Simulation summary

| crystal | symmetry | system | theory | remark | surface energy γ [J m-2] |
|---|---|---|---|---|---|
| LaPdGe2Si(100) surface | I4mm, tetragonal | d_slab = 11.1 Å | HSE | doubtful: it includes the strain energy of another functional's geometry | 0.95 |
| Cs2PtF4Cl2(100) surface | I4/mmm, tetragonal | d_slab = 3.5 Å | GGA-PBEsol | - | 0.16 |